Crystal  Symmetry  Case  Method  Remark  Result
fluorinated β-Ga2O3(010) with 2.9 terminal and 8.7 bridging F per nm²  -  Cl atom (bonded to 2 Ga of the surface) of reacted SiMe3Cl (split into C3H9Si (on F) and Cl (on Ga)), surface coverage 0.73 nm⁻²  HSE06 ΔSCF on r²SCAN+rVV10 geometries  not checked against measurements; the surface is metastable, as it has a lower form; other products may be lower  Cl 2p3/2 core-electron binding energy (CEBE) shift referenced to Cl attached to Si in an isolated Si(CH3)3Cl molecule 1.39 eV
(101) face of α-cristobalite (SiO2) bearing 4.9 single silanols (≡Si–OH) per square nanometre  -  reaction O-SiH(NMe2)2* + tBuOH → O-SiH(NMe2)(OtBu)* + HNMe2 (co-reactant's ligand exchange; following O-H* + SiH(NMe2)3 → O-SiH(NMe2)2* + HNMe2; the grafted Si is bonded to one O of the surface), 1.63 nm² supercell  r²SCAN+rVV10  -  ZPE contribution to Ea (from the adsorbed state) 0.05 eV; ZPE correction to the TS energy (relative to separated reactants) 0.04 eV; ZPE correction to E_ads (before reaction) -0.01 eV; change in zero-point energy from isolated reactants to isolated products -0.05 eV
InGaZnO4 (amorphous, quench rate = 3 K/ps)  -  O atom (of a hydroxyl; neighbours Ga at 1.89 Å (which has 4 O), Zn at 2.03 Å (4 O), Zn at 2.13 Å (5 O); H at 1.018 Å; 1.02 Å from the defect) at interstitial H (charge +1; as a hydroxyl; nearest metals Ga at 2.2 Å, Zn at 2.4 Å, Zn at 2.4 Å, Zn at 2.5 Å and In at 2.7 Å)  r²SCAN  such values missed their lab check; a learned potential made the glass; the sign means little, as η is near 1  NQCC C_Q for ¹⁷O 3.80 MHz; asymmetry ηQ of the quadrupole coupling tensor 0.92
Si-H bond breaking of SiH2(GeH3)-H, modeling SiGe, by water with the help of H3PO4 in aqueous medium  -  3 more waters included explicitly, 1 mol dm⁻³ etchant, proceeds directly with no adduct  LC-ωPBE-D3(BJ)/SMD//B3LYP-D4  this method missed its lab check  Gibbs free energy of association of the separated reactants into the reactant complex at 25 °C 24.0 kJ mol⁻¹; transition-state Gibbs energy with respect to the separated reactants at 25 °C (Si-O bond forming, Si-H bond breaking, 4 hydrogen transfers) 132.8 kJ mol⁻¹; relative free energy of the product complex (PC) at 25 °C, with the sum of the isolated reactants set to zero -23.8 kJ mol⁻¹
cubic NiAl (nickel monoaluminide)  Pm-3m  Ir_Al, element-rich limits at μi = μi(pure element) or where a vacancy formation energy reaches zero, other compounds neglected  PBEsol on r²SCAN geometries  not checked against measurements  heat of solution of bulk iridium at the Ni-rich limit 0.14 eV; heat of solution of bulk iridium at the Al-rich limit 1.26 eV
metal-insulator-metal stack (amorphous Ta2O5, TiN(001) electrodes, O excess of 5.2 atoms/nm²)  -  Ti atom (bonded to 1 O at 1.81 Å and 5 N at 2.04 to 2.23 Å; bonded to the added O; in the electrode's outer plane) at interstitial O (1.8 Å into the amorphous Ta2O5 from the electrode's outer plane) in a stack  LAK ΔSCF on r²SCAN geometries  atoms' shifts narrowly missed their lab check; one small model of the interface; includes a wider rearrangement of the stack; atoms move off their sites  Ti 2p3/2 BE (vs. EF, calibrated to one measured line) 455.87 eV; Ti 2p core-level shift relative to the mean binding energy inside the defect-free electrode 0.96 eV
Al,H-codoped t-Hf0.5Zr0.5O2 (P42/nmc) with 3.12% Al on the cation sublattice and 1.56% H on the anion sublattice  -  fully relaxed, single Zr16Hf15AlO63H SQS  r²SCAN+rVV10  -  average Bader charge per Al atom 2.58 e; average Bader charge per Hf atom 2.73 e; average Bader charge per Zr atom 2.69 e; average Bader charge per O atom -1.37 e; average Bader charge per H atom -0.62 e
atomic H adsorbed on Al-terminated θ-CuAl2(001) precovered with 3.8 (Cp) per nm²  -  surface cell area 1.83 nm²  optB88-vdW//rev-vdW-DF2  the same calculation in rev-vdW-DF2 missed its lab check on clean surfaces; the surface itself rearranges; the search may have missed a lower arrangement of the layer; the clean surface's cell may differ in width  shift in adsorption energy vs. the clean surface (positive if weaker) -0.12 eV